clean m-HfO2(001), B atom (bonded to 4 H and B; 1.5 Å above the adsorbate-free surface's top heavy atom) of intact adsorbed B2H6, adsorbed at an areal density of 0.95/nm² by PBEsol ΔSCF on r2SCAN+rVV10 geometries (remark: its lab check passed, but had no case like this; the surface is metastable, as it has a lower form; at best metastable, as a reacted form is lower; a bond of the surface opens) -> core-level B 1s binding energy (from the vacuum level of the adsorbate-free surface, calibrated to one measured line) 196.85 eV